crystal & space group & system & measured & theory & remark & result \\
\hline
orthorhombic perovskite iron titanium trioxide & - & - & FeTiO3 (ilmenite, R-3): density = 4.72 g/cm³ (from specific gravity) & r2SCANh & - & calculated smallest direct band-gap energy E$_{g}$,dir 0.99 eV; mass density 5.11 g/cm3 \\
Mn$_{2}$MoO$_{6}$ & #149 & - & - & r2SCAN+U & - & calculated smallest direct band-gap energy E$_{g}$,dir 1.21 eV \\
Li$_{3}$LaP$_{2}$ & #164 & - & - & HSE & - & calculated smallest direct band-gap energy E$_{g}$,dir 1.46 eV \\
Rb$_{2}$CuInBr$_{6}$ & #146 & - & - & HSEsol & - & calculated smallest direct band-gap energy E$_{g}$,dir 2.24 eV; mass density 4.30 g/cm3; formation energy ΔE$_{cp}$ relative to the most competing phases 29 meV per atom \\
RbLi₃TiS₄ & No. 23 & - & - & r2SCANh & - & calculated smallest direct band-gap energy E$_{g}$,dir 3.40 eV; mass density 2.32 g/cm3; formation energy ΔE$_{cp}$ relative to the most competing phases 103 meV per atom \\
CsAuO$_{2}$ & #71 & - & - & r2SCANh & - & calculated smallest direct band-gap energy E$_{g}$,dir 3.28 eV; mass density 6.12 g/cm3; formation energy ΔE$_{cp}$ relative to the most competing phases -118 meV per atom \\
NaMnF$_{4}$ & #14 & - & - & r2SCAN+U+rVV10 & - & calculated smallest direct band-gap energy E$_{g}$,dir 2.17 eV \\
Cr2VMoO8 & Immm & - & - & r2SCAN+U & - & calculated smallest direct band-gap energy E$_{g}$,dir 0.13 eV \\
ordered Hg$_{0.5}$Zn$_{0.5}$F$_{2}$ & #65 & - & - & HSE & - & calculated smallest direct band-gap energy E$_{g}$,dir 3.42 eV \\
VBrOF$_{6}$ & #2 & - & - & HSE & - & calculated smallest direct band-gap energy E$_{g}$,dir 4.40 eV \\
CuZn$_{2}$AlSe$_{4}$ & #121 & - & - & HSE & - & calculated smallest direct band-gap energy E$_{g}$,dir 2.25 eV \\
Li$_{5}$OCl$_{3}$ & #129 & ISPIN = 1 & - & r²SCAN & - & calculated smallest direct band-gap energy E$_{g}$,dir 6.34 eV \\
CuAu(CN)$_{2}$ & #191 & - & - & GGA-PBEsol & - & calculated smallest direct band-gap energy E$_{g}$,dir 0.79 eV \\
TbInF$_{6}$ & #225 & - & - & HSE & 4f levels left out & calculated smallest direct band-gap energy E$_{g}$,dir 8.39 eV \\
Rb$_{2}$PtS$_{2}$ & #71 & - & - & GGA-PBE & - & calculated smallest direct band-gap energy E$_{g}$,dir 1.78 eV \\
K$_{2}$CdZnP$_{2}$ & #72 & - & - & HSE & - & calculated smallest direct band-gap energy E$_{g}$,dir 1.43 eV \\